Within r²SCAN+rVV10, the band of the Si-O stretch of OH bonded to Si (mixed with the motion of the slab's own bonds; one mode per cell) at the reacting site after the step O-HfCl3* + H2Se → O-HfCl2(SeH)* + HCl (earlier: HfCl4 binds at O-H and loses Cl as HCl) on α-cristobalite SiO2(101) with a single-silanol density of 4.9 nm⁻² (lateral cell size 1.6 nm²) (remark: not checked against measurements; the product may have lower forms) is found to have an infrared intensity (per cell, field normal to the surface) of 51 km/mol.

Within rev-vdW-DF2, the band of the Ge-H stretch of GeH2 bonded to Ge (one mode per cell) at the reacting site after the step Ge2H6(g) → Ge2H5* + H* (at the two atoms of one dimer (bare Ge and bare Ge)) on bare Si(001)-2×1 (lateral cell size 2.4 nm²) (remark: not checked against measurements; the product may have lower forms) is found to have an infrared intensity (per cell, field normal to the surface) of 8.3 km/mol.

The band of the O-H stretch of hydrogen-bonded OH bonded to two Al (one mode per cell) at the reacting site after the step O-H* + Ru(EtCp)2 → O-Ru(EtCp)* + EtCpH on hydroxylated α-Al2O3(0001) surface with 15.3 bridging OH groups per nm² (lateral cell size 1.4 nm²) was studied in rev-vdW-DF2 (remark: not checked against measurements; the product may have lower forms), where its infrared intensity (per cell, field normal to the surface) equals 0.1 km/mol.

The band of the rock of CH3 bonded to Sn (the higher in wavenumber of 2 such; 3 modes per cell) at the reacting site before the step O-SnMe3* + H2O → O-SnMe2(OH)* + CH4 (earlier: SnMe4 binds at O-H and loses Me as CH4) on amorphous InGaZnO4 surface carrying 6.9 × 10¹⁴ OH/cm² (lateral cell size 1.2 nm²) was studied in rev-vdW-DF2 (remark: not checked against measurements; one small patch, and a learned potential made the glass), where its infrared intensity (per cell, field normal to the surface) equals 23 km/mol.

The band of the twist of NH2 bonded to Hf and Si (mixed with the wag of NH2 bonded to Hf and Si; one mode per cell) at the reacting site after the step N-H* + HfI4 → N-HfI3* + HI on NH2/NH-terminated β-Si3N4(0001) (6.0 NH2 nm⁻², 6.0 NH nm⁻²) (lateral cell size 1.5 nm²) was studied in PBEsol (remark: not checked against measurements; the product may have lower forms), where its infrared intensity (per cell, field normal to the surface) equals 5.6 km/mol.

Within PBEsol, the band of the rock of CH3 bonded to Si (mixed with the antisymmetric Si-C stretch of CH3 bonded to Si; bend of OH bonded to two Hf; the 2nd highest in wavenumber of 3 such; 2 modes per cell) at the reacting site after the step O-H* + SiMe3(NMe2) → O-SiMe3* + HNMe2 on amorphous HfO2 with 6.7 OH per nm² (1.2 nm² cell) (remark: not checked against measurements; one small patch, and a learned potential made the glass; the product may have lower forms; rough, from few k-points) is found to have an infrared intensity (per cell, summed over both in-plane directions) of 150 km/mol.

Within PBEsol, the band of the skeletal bend at C bonded to O and Ru (mixed with the skeletal bend at Ru bonded to C and 9 Ru; 2 modes per cell) at the reacting site before the step W(CO)5* → W(CO)4* + CO* (earlier: W(CO)6 dissociates at its bond to CO) on bare Ru(0001) (1.0 nm² cell) (remark: not checked against measurements) is found to have an infrared intensity (per cell, field normal to the surface) of 0.2 km/mol.

The band of the antisymmetric Mo-N stretch of N bonded to two C and two Mo (mixed with the skeletal bend at N bonded to two C and two Mo; one mode per cell) at the reacting site before the step NMe2* → MeN=CH2* + H* (earlier: NMe2 is adsorbed alone) on clean Mo(110) (lateral cell size 1.1 nm²) was studied in r²SCAN+rVV10 (remark: not checked against measurements), where its infrared intensity (per cell, field normal to the surface) equals 0.0 km/mol.